Computed values

[DFT (r2SCAN)] HfO6PbSr2 (space group P4/mmm) (remark: doubtful): hole mass (harmonic mean over directions) = 0.568 m_e
[DFT (PBEsol)] Ba3S5Sn (space group I4/mcm): hole mass (harmonic mean over directions) = 0.736 m_e
[DFT (PBEsol)] Cd3MgTe5Zn (space group Cm): hole mass (harmonic mean over directions) = 0.205 m_e
[PBE+SOC] O6Si2Sn (space group C2), in the unit cell of TiSi2O6: hole mass (harmonic mean over directions) = 2.984 m_e